Calculated properties

1. a free-standing (011) film of 12 cation layers cut from polar orthorhombic (Pca21) ZrO2, polar axis c, 1×2 cell, with 1 × (O²⁻ added on the positive face and O²⁻ taken off on the negative face) per 76 Å² cell: r2SCAN on r2SCAN+rVV10 geometries (remark: not checked against measurements; the bare film is only metastable) reaction energy per pair of charges placed on the surfaces, relative to the clean slab (negative if favourable) -3.237 eV